First-principles data

crystal  system  theory  remark  result
Si(100)-(2×1):F with one F on each dimer atom  etch step F2(g) → F (on a further Si) + F (on its neighbour Si and the site's own Si), with the surface's Si-Si (the named bond) parted (the first reaction of F2 near the Si-Si back bond of (*Si)2(*SiF)SiF), 1.18 nm² cell  RPBE//r2SCAN+rVV10  not checked against measurements  adsorption energy before reaction (negative if bound) 0.18 eV; reaction energy (from the separated reactants to the product) -4.87 eV
2×1-reconstructed clean Si(001)  reaction SiH2Cl2(g) → SiHCl2* + H* (dissociative adsorption) at neighbouring atoms of two dimers in one row (bare Ge and bare Ge), 2.36 nm² cell  RPBE//r2SCAN+rVV10  not checked against measurements  adsorption energy before reaction (negative if bound) 0.19 eV
alpha-cristobalite SiO₂ (101) surface bearing 4.9 F per square nanometre  ligand transfer F* + BBr3 → Br* + BFBr2, which hands Br to a top Si atom (originally bonded to 3 O and 1 F), 1.63 nm² cell  rev-vdW-DF2//r2SCAN+rVV10  not checked against measurements  adsorption energy before reaction (negative if bound) -0.29 eV; reaction energy (from the separated reactants to the separated products) -0.09 eV; reaction energy (from the separated reactants to the adsorbed products, before desorption) -0.38 eV; desorption energy of the gaseous product 0.28 eV